Computed values

formula, case, functional, total intrinsic atomic orbital charge on the outer waters [e]
[Ni(C₂H₇NO)(H₂O)₄]²⁺ complex in water, "octahedral, triplet, ligand bound by 1 alcohol OH and 1 amine N, protonated at coordinated alcohol O; ligand, in any protonation state: ethanolamine", ωB97M-V/SMD//B3LYP-D4 with 12 explicit outer waters, 0.46